First-principles data

r2SCAN molecular dynamics predicts that one impact of a neutral 5 eV F atom on Cl-Si(100)(2×1) with one Si-Cl bond on each dimer atom (incident at 0° to the surface normal, trajectory 1.91 Å and 0.14 Å from two Si atoms at 1.2 Å and 2.5 Å below the top respectively, 0 K slab, depth zero at the host's highest atom and increasing inward) (remark: the total energy wasn't well conserved; one trajectory, not a mean) has a kinetic energy of the projectile (at 50.4 fs) of 7.29 eV, a kinetic energy of the projectile (at 57.8 fs) of 6.74 eV, a kinetic energy of the projectile (at 68.1 fs) of 0.78 eV, a kinetic energy of the projectile (at 137.7 fs) of 0.21 eV, a kinetic energy of the projectile (at 179.2 fs) of 0.03 eV and a kinetic energy of the projectile (at 262.7 fs) of 0.04 eV.
r2SCAN molecular dynamics predicts that one impact of a neutral 35 eV Ar atom on bare monoclinic HfO2(-111) (incident along the normal, aimed at a point 0.1 Å from the highest Hf atom, on a line that passes 1.69 Å from O at the top and 0.10 Å from Hf 0.9 Å below the top, slab at 0 K, at the moment of the greatest force on the projectile) (remark: the total energy wasn't well conserved; one trajectory, not a mean) has a kinetic energy of the projectile of 2.29 eV.
r2SCAN molecular dynamics predicts that one impact of a neutral 25 eV Ar atom on β-Si3N4(0001) (6.0 NH2, 6.0 NH per nm²) after NH2 → Cl exchange at 4.0 per nm² (normal incidence, impact parameters 1.45 Å to Cl (0.3 Å above the surface) and 1.65 Å to H (0.8 Å below), slab at 0 K, depth measured from the topmost host atom, positive inward) (remark: one trajectory, not a mean) has a kinetic energy of the projectile (at 1.2 fs) of 25.01 eV, a kinetic energy of the projectile (at 7.1 fs) of 24.92 eV, a kinetic energy of the projectile (at 13 fs) of 24.19 eV, a kinetic energy of the projectile (at 19 fs) of 21.23 eV, a kinetic energy of the projectile (at 26.7 fs) of 16.15 eV and a kinetic energy of the projectile (at 33.9 fs) of 13.76 eV.
r2SCAN molecular dynamics gives one impact of a neutral 25 eV Kr atom on Si-CH3-capped amorphous SiO2 with 4.1 groups per nm² (normal incidence (θ = 0°), target point 0.1 Å from the highest Si atom, passing 1.28 Å from H 1.7 Å above the top and 1.40 Å from C 0.8 Å above the top, slab held at 0 K, depth below the uppermost host atom (negative values above it)) (remark: the total energy wasn't well conserved; one trajectory, not a mean; a learned potential made the glass) a kinetic energy of the projectile (at 1.3 fs) of 25.01 eV, a kinetic energy of the projectile (at 10.3 fs) of 24.91 eV, a kinetic energy of the projectile (at 19.3 fs) of 24.21 eV, a kinetic energy of the projectile (at 28.3 fs) of 22.17 eV, a kinetic energy of the projectile (at 37.3 fs) of 18.67 eV and a kinetic energy of the projectile (at 47.8 fs) of 10.64 eV.